First-principles data

With r2SCAN, we obtain for a (10-10)-oriented hexagonal Fe1 In1 La3 S7 surface [P63] (top layer half a layer of Fe, then S, S, S, La, LaS, InS, La, S, S, S, S, La, InS, LaS, La, S, S, S, 2 Fe and S) an outer atoms move out from slab middle (Fe) of -0.73 Å.
With r2SCAN, we obtain for a (112)-oriented CuAu-ordered Ga0.5Al0.5N surface (top layer GaAlN2, then GaAlN2, from the bulk band edges) an ionization potential of 6.19 eV.
Calculations on the S vacancy (V(S)) in monoclinic ordered Bi2Se0.5S2.5 [C2/m] (lattice site 4i, frac. coords [0.33, 0, 0.65]) with r²SCAN+rVV10 with HSE06 band edges (remark: further charges may be stable) yield a transition level above valence band (+2/+1) of 0.98 eV, a transition level below conduction band (+2/+1) of 0.00 eV, a transition level above valence band (+1/0) of 0.99 eV and a transition level below conduction band (+1/0) of 0.00 eV.
Calculations on the P vacancy (V(P)) in trigonal Ag1 Ga1 P2 Se6 [P-31c] (at the allowed chemical potentials that minimize its formation energy) with r²SCAN+rVV10 with HSE06 band edges yield a formation energy with Fermi level at valence band top (charge +1) of 0.59 eV and a formation energy with Fermi level at valence band top (charge -1) of 2.76 eV.